Calculated properties

## Na$_{2}$ZrTeO$_{6}$ (space group P2$_{1}$/c, #14), element: Zr
harmonic phonons in HSE06 (as a correction to r²SCAN's) results
HSE06 rms displacement of Zr along one axis at 0 K: 0.0313 angstrom
HSE06 rms displacement of Zr along one axis at 298 K: 0.055 angstrom